Calculated properties

Task: estimate the PBEsol+D3(BJ) result for Al2CaBa2P4 [C2/m] (remark: doubtful: it includes the strain energy of another functional's geometry).
Answer: E_f -1.00 eV per atom

Task: estimate the GGA-PBEsol result for Pt3SSe3Te2 [Cm].
Answer: E_f -0.39 eV per atom